Computed values

At the r2SCAN level, hexagonal Zn$_{3}$Pt$_{2}$Sc in P6/mmm shows a lowest zone-center optical phonon frequency (negative if imaginary) of 45.21 cm-1.